1. a 6-atom Co cluster on bare IrO2(110), lowest flat-lying form: r2SCAN+rVV10 (remark: may include a change of the surface itself; the thin slab distorts) closest Co···Co contact within the cluster 2.43 Å, nearest-neighbour distance to surface O 1.92 Å, Bader charge transfer from the cluster to the support (positive when the cluster loses electrons) 3.41 e, net spin magnetization of the cluster by Hirshfeld partitioning 13.6 μB, metal–support adhesion energy of the whole cluster, with the free cluster held in its adsorbed shape (positive if bound) 15.98 eV
2. Co_2 cluster on α-cristobalite SiO$_2$(101) (4.9 Si-H/nm²), lowest flat-lying form: r2SCAN+rVV10 (remark: the flat form may be barely stable, or a saddle) closest Co···Co contact within the cluster 2.19 Å, nearest-neighbour distance to surface H 1.58 Å, Bader charge transfer from the cluster to the support (positive when the cluster loses electrons) 0.09 e, net spin magnetization of the cluster by Hirshfeld partitioning 4.0 μB, metal–support adhesion energy of the whole cluster, with the free cluster held in its adsorbed shape (positive if bound) 1.18 eV